First-principles data

r²SCAN gives an O atom (bonded to 3 Ga; 2.77 Å from the defect) at an O vacancy holding one H (charge -1; as H on metal; the missing O was bonded to 1 In and 2 Ga; nearest metals Ga at 1.7 Å, In at 1.9 Å, Ga at 2.1 Å, Ga at 3.1 Å and Ga at 3.6 Å) in In-Ga-O in the amorphous phase (In:Ga at. ratio 1:5) (remark: such values missed their lab check; a learned potential made the glass; metals trap two of the electrons, and in HSE06 such forms are almost never as stable as charge +1) a ¹⁷O QCC (C_Q) of 6.07 MHz and an asymmetry parameter η of the electric field gradient tensor of 0.17.

ωB97M-V//ωB97X-D3(BJ) gives the gas-phase dissociation of the weakly bound complex SiH2(PH3)⁻ into SiH(PH3) and H⁻ (remark: not checked against measurements) a dissociation energy at 0 K of 2.67 eV.

harmonic transition-state theory on RPBE//rev-vdW-DF2 predicts that the reaction Al(CH3CH(CH2)CH3)2* + ZrCp2Cl2* → Al(CH3CH(CH2)CH3)2Cl* + ZrCp2Cl* on Al-terminated D023-ZrAl3(110) has a log10 of the forward rate constant in s⁻¹ at 200 °C, per site at unit coverages of -3.0, a log10 of the forward rate constant in s⁻¹ at 300 °C, per site at unit coverages of -0.6, a log10 of the forward rate constant in s⁻¹ at 400 °C, per site at unit coverages of 1.1 and a lg(k_rev/s⁻¹) at 300 °C, site-normalised, unit coverages of -0.5.

r²SCAN predicts that H interstitial near the o-HfO2(100)/a-SiO2 interface (1.8 Å into the amorphous SiO2 from interface 1, bonded to 1 O at charge +1, bonded to 1 Si at charge -1, Fermi level at the VBM of orthorhombic HfO2, against H2 molecules) (remark: one site in one model; not checked against measurements) has an E_form(q = +1) of -2.52 eV and an E_form(q = -1) of 3.15 eV.

RPBE//rev-vdW-DF2 gives the splitting of adsorbed SiClI2 into adsorbed SiI2 and one chlorine adatom on the silicon-terminated (210) face of HfSi (axis lengths b < c < a) (remark: only an estimate, as no saddle converged) a transition-state energy relative to the adsorbed reactant of 0.19 eV.

PBEsol ΔSCF on r2SCAN+rVV10 geometries predicts that an As atom (bonded to 3 H, and to Hf of the surface) of intact adsorbed AsH3 on monoclinic HfO2(-111) fluorinated to 18.3 F atoms/nm² (surface concentration Γ = 0.76 nm⁻²) (remark: not checked against measurements; the surface is metastable, as it has a lower form; a bond of the surface opens) has a ΔBE(As 3d5/2) vs. gas-phase AsH3 (reference As bonded to 3 H) of 0.17 eV.

r2SCAN+rVV10//rev-vdW-DF2 gives *RhCl(PF3)2 → *Rh(PF3)2 + *Cl on CH3*-precovered Rh(211), 7.9 CH3* nm⁻² (lateral cell area: 1.78 nm²) (remark: the same calculation in rev-vdW-DF2 missed its lab check on clean surfaces' barriers; the barrier may be too high, as the path starts above the reactants' lowest state; the saddle has no imaginary mode on a rigid slab; the layer rearranges into a higher form than its reference, and a lower one may exist; the search may have missed a lower arrangement of the layer; the slab's lower magnetic state isn't used; the clean surface's value is doubtful) a difference in gas-referenced transition-state energy between the covered and clean surfaces (covered − clean) of 3.78 eV.

r²SCAN predicts that a Zn atom (bonded to 4 O; 3.10 Å from the defect) at an O vacancy holding one H (charge +1; as H on metal; the missing O was bonded to 3 In; nearest metals In at 2.1 Å, In at 2.2 Å, In at 2.5 Å, Zn at 3.1 Å and Zn at 3.1 Å) in In-Zn-O in the amorphous phase (In:Zn at. ratio 2:1) (remark: such values missed their lab check; a learned potential made the glass; the sign means little, as η is near 1) has a C_Q (e²qQ/h) of ⁶⁷Zn of -18.9 MHz and an asymmetry parameter η of the electric field gradient tensor of 0.95.

r2SCAN+rVV10 gives Ruddlesden-Popper Sr5Ti4O13 with 1 Pb for Sr in 2 formula units (stress-free, space group P1) (remark: not checked against measurements) a mean bond distance around Sr of 2.720 Å, a smallest nearest-neighbor distance around Sr of 2.491 Å, an effective coordination number (ECN) of strontium of 10.8, a Δr_max(Sr) from the ideal site of 0.05 Å, a mean bond distance around Pb of 2.605 Å and a smallest nearest-neighbor distance around Pb of 2.444 Å.

optB88-vdW//rev-vdW-DF2 predicts that the reaction CH3CH(CH3)OH* → CH3C(CH3)OH* + H* on Mo(110) precovered with 2.3 (Cp) per nm² (1.75 nm² cell) (remark: the same calculation in rev-vdW-DF2 missed its lab check on clean surfaces' barriers) has a transition-state energy relative to the adsorbed reactant of 0.99 eV.

PBE0-D3(BJ) on r2SCAN+rVV10 geometries gives one H2 molecule in a-Na2Si2O5 (min.-energy site, 1 cell, d(center–nearest atom) = 2.38 Å in pristine glass, min. contact d(H···O) = 2.15 Å) (remark: not checked against measurements; a learned potential made the glass) a gas insertion energy E_ins (w.r.t. the free gas, negative for binding) of -0.19 eV.

RPBE//rev-vdW-DF2 predicts that the surface reaction CH3C(ads) + O(ads) → CH2C(ads) + OH(ads) on Ir(100) has an ETS − EIS, with the reactants adsorbed separately as the initial state of 0.98 eV.

TASK predicts that interstitial O near the Si4O5N2/Si(001) interface (2.7 Å into amorphous Si4O5N2 from interface 1, bonded to 1 N + 1 Si at charge 0 and to 2 Si at charge -2) (remark: one site in one model; not converged with the cell's size; the same calculation in HSE06 missed its lab check) has a (-1/-2) charge transition level above the Si VBM of 0.33 eV.

r²SCAN gives an O atom (bonded to 1 Ga and 3 Zn; 4.00 Å from the defect) at an O vacancy (charge 0; the missing O was bonded to 2 In and 2 Zn; nearest metals In at 1.9 Å, In at 1.9 Å, Zn at 2.2 Å, Zn at 2.3 Å and Ga at 3.4 Å) in amorphous InGaZnO4 (cooled at 3 K/ps) (remark: not checked against measurements; a learned potential made the glass; with the core hole its sign may differ) an initial-state O 1s core-level binding energy shift relative to the O average in the defect-free film of 0.17 eV and an initial-state O 1s core-level shift (CLS) from the same atom's binding energy in the pristine structure of -0.16 eV.

LAK on r2SCAN+rVV10 geometries predicts that P3̅m1 HfS2 with Ta at 1.7×10²¹ cm⁻³ on 11.1% of Hf sites (neutral dopants periodically arranged in the layered bulk, cell fixed to the undoped r2SCAN+rVV10 one, spin-orbit interaction omitted) (remark: not checked against measurements) has a Ta contribution to the conduction band minimum of 31 % and a CBM spin splitting (minority − majority) of 0.266 eV.

ωB97M-V/SMD//B3LYP-D4 predicts that the hydrolytic Si–N bond cleavage in the silicon nitride model cluster SiF3–N(SiH3)2 by water with CH₃COOH assistance in the aqueous phase (3 added explicit waters, c(etchant) = 1 mol/L, along the associative path) (remark: this method missed its lab check; in ωB97M-V/SMD it lies below a neighboring minimum, so is no barrier from that side) has a relative Gibbs energy of TS2 (hydrogen transfer, 25 °C, separated reactants as zero) of 4.6 kJ/mol.

GGA-PBEsol gives wurtzite Al0.67Sc0.33N with Ca on 8.33% of the cation sites and Ti on 8.33% of the cation sites (stress-free, one quasi-random Al24Sc16Ti4Ca4N48 cell, single domain) (remark: the same calculation in r2SCAN+rVV10 missed its lab check; uncertain, as one strain is very soft) a piezoelectric coefficient d31 of -26.3 pm/V and a piezoelectric coefficient d15 of -2.1 pm/V.

r²SCAN gives the point defect Ti_i in Nb2N (space group P-31m, trigonal) (remark: not checked against measurements) a solution energy of Ti relative to bulk Ti of 5.89 eV.

DD-r2SCAN predicts that Ag on Si's site in α-quartz SiO2 (space group P3221) (net spin 1 μB at charge -2 and 0 μB at charge -3, in a metastable form at charge -2) (remark: an unsure charge correction; such values missed their lab check) has a Franck–Condon shift dFC in charge state -2, from the geometry of charge state -3 of 1.85 eV and a Franck–Condon shift dFC in charge state -3, from the geometry of charge state -2 of 1.49 eV.

r²SCAN gives an H atom (neighbours Ga at 1.65 Å (which has 4 O), In at 2.38 Å (3 O); nearest O at 2.71 and 2.73 Å) at an O vacancy holding one H (charge 0; as H on metal; the missing O was bonded to 2 In and 1 Ga; nearest metals Ga at 1.8 Å, In at 2.4 Å, In at 2.5 Å, Ga at 3.1 Å and Zn at 3.2 Å) in amorphous In-Ga-Zn oxide (In:Ga:Zn = 3:1:2) (remark: a learned potential made the glass; it may ionize in a larger cell; this form is never the stable one in HSE06) a l = 0 component of the spin population in the atom's PAW augmentation sphere of 0.027 electrons.

r2SCAN+rVV10 predicts that the reaction InMe2* → InMe* + Me* (further dissociation; following InMe3 → InMe2* + Me*; the grafted In is bonded to two Ge of the surface) on adsorbate-free Ge(100) reconstructed p(2×2) with buckled dimers (lateral cell area of 1.28 nm²) has a R(C-Ge) in the transition-state geometry, new bond of 2.61 Å, a TS bond length of the In–C bond that is cleaved of 2.32 Å and a lower bound on the magnitude of the imaginary frequency at the transition state of 99 cm-1.

RPBE on rescaled r2SCAN geometries predicts that a free-standing 0.62 nm thick (110) film of CoSi (space group P213) (12 atomic layers, both faces Si-terminated and cut 0.58 Å above the next Co/Si layer, with 3.7 N atoms/nm² adsorbed in an ordered layer on the top face, 300 K, current along [1-10]) (remark: not checked against measurements; functionals differ widely on its moments) has a G_ball/W (ΔEF = -0.2 eV) of 2.25 G₀/nm, a G_ball/W (ΔEF = -0.1 eV) of 2.31 G₀/nm, a G_ball/W (ΔEF = +0.1 eV) of 2.57 G₀/nm and a G_ball/W (ΔEF = +0.2 eV) of 2.61 G₀/nm.

PBE0-D3(BJ) on r2SCAN+rVV10 geometries predicts that the reaction C-C + HBr → C-Br + H-C of one molecule with one C-C bond in amorphous carbon hydrogenated to 36 at.% H (model composition C96H54) (representative site, bond length 1.58 Å, first shell of attacked C: 2 H + 2 C, first shell of leaving C: 1 H + 3 C at 101°, 106°, 113° to the bond) (remark: the glass is a bond-switching model; the highest of 2 saddles) has a calculated zone-centre energy gap of the cell at the reaction's saddle point of 2.76 eV.

r²SCAN gives the recoil ejection of OH from the surface of GaN(10-10), with one OH on each top Ga and one H on each top N (kick along the outward normal to the group OH as a whole, which has 1 O-Ga bond to the surface and whose O lies 0.48 Å below the highest atom, 0.99 nm² cell at 0 K) an O–Ga bond length to the surface before the recoil of 1.83 Å, an initial O-H bond length within the group of 0.97 Å, a total QTAIM charge of the group prior to recoil of -0.66 e, a Bader charge on the kicked O atom before the kick of -1.31 e and an average net atomic charge (Bader) per Ga atom bonded to it before the recoil is applied of 1.69 e.

PBE0-D3(BJ) on r2SCAN+rVV10 geometries predicts that one triplet O2 molecule in amorphous Ta2O5 (at one cell's lowest site, centred 2.51 Å from the nearest atom of the undisturbed glass, closest contact O to O 2.62 Å) (remark: not checked against measurements; a learned potential made the glass; the search can miss sites where the gas takes an electron or reacts) has a gas insertion energy E_ins (w.r.t. the free gas, negative for binding) of 0.20 eV.

r²SCAN gives zinc on the hafnium site near the interface of a-HfO2 on a-InGaZnO4 (site in the amorphous HfO2 film, 0.5 Å off interface 2, CN = 8 (O)) (remark: one site in one model; the glass itself may hold the carrier; includes a wider rearrangement of the stack; involves a charge at which the stack's own anions bond to each other; not converged with the cell's size; the same calculation in HSE06 missed its lab check) an Et − Ev (+2/0), a-InGaZnO4 of 0.54 eV.

rev-vdW-DF2//r2SCAN+rVV10 gives the etch step (*N)2(*NH)SiCl + HF(g) + HF(g) → (*N)(*NH)SiClF + *NH + HF(g) (HF breaking the Si-N back bond (to *N), with a second HF as the proton's relay) on β-Si3N4(0001) with 6.0 Cl and 6.0 NH per nm² (1.50 nm² cell) (remark: r2SCAN+rVV10 missed its lab check on barriers; a higher saddle may lie on the way; the saddle covers only a later part of the step; the saddle covers only part of the step) a backward barrier from the surface-bound products of 1.28 eV.

DD-r2SCAN + one-dimensional multiphonon theory with HSE06 coupling gives Fe on Zn's site in zinc-blende ZnSe (space group F-43m) (net spin 5 μB at charge +1 and 4 μB at charge 0) (remark: such values missed their lab check badly, and real capture can be far faster) a direct multiphonon-emission cross section for valence-band hole capture at 300 K, q = 0 of 6.4e-17 cm².

HSE predicts that an O vacancy near the interface of orthorhombic HfO2(100) on amorphous Al2O3 (4.2 Å into the amorphous Al2O3 from interface 1, at a site bonded to 3 Al) (remark: one site in one model; a metastable level; this method missed its lab check) has a position of the +1/0 level above the valence-band top of orthorhombic HfO2 of 3.60 eV, a (+1/0) charge transition level relative to the o-HfO2 CBM, measured downward of 2.43 eV, an Et − Ev (+1/0), a-Al2O3 of 3.15 eV and a depth of the (+1/0) defect level below the conduction band edge of amorphous Al2O3 of 2.29 eV.

r²SCAN gives a single Rh interstitial in amorphous SiOₓ, x = 1.75 (total charge 0, sample mean over the set of cells) (remark: the glass is a bond-switching model) a total magnetisation at the diffusion saddle point of 1 μB, a shortest interatomic distance to Rh at the migration transition state of 2.22 Å and an E_strain(TS) of the amorphous host, migration of 0.75 eV.

r2SCAN+rVV10//rev-vdW-DF2 predicts that SiHI2 adsorbed on Si-terminated NbSi2(10-12) precovered with 9.1 Cl per nm² (1.53 nm² cell) (remark: the same calculation in rev-vdW-DF2 missed its lab check on clean surfaces; the surface itself rearranges; the layer rearranges into a higher form than its reference, and a lower one may exist; the layer has a lower arrangement that the search missed; the search may have missed a lower arrangement of the layer; may include a further rebuilding of the surface) has a formation energy taking HI(g), SiH4(g) and H2(g) as reference states of -1.46 eV.

r²SCAN gives an O vacancy occupied by a single H atom in amorphous In-Sn-Zn-O (In:Sn:Zn = 1:1:1) (remark: a learned potential made the glass; not checked against measurements; the RPA puts such levels lower in energy; some of its traps are shallow in r2SCAN, and may ionise in a larger cell; at some sites another trap is over 1 eV lower) a σ of ε(+1/-1) over sites of 0.40 eV and a standard deviation over sites of the transition level ε(+1/-1), including any exothermic hop at each charge of 0.30 eV.